First-principles data

| formula | space group | theory | remark | result |
|---|---|---|---|---|
| In2GaAlO6 | Cm, no. 8 | MACE-MPA-0+D3(BJ) (machine-learned potential) | without LO-TO splitting | highest-frequency Γ mode without LO–TO splitting 721 cm^-1 |
| Zr4TiN5 | R-3m, no. 166 | SCAN | doubtful: it includes the strain energy of another functional's geometry | formation energy -1.97 eV per atom |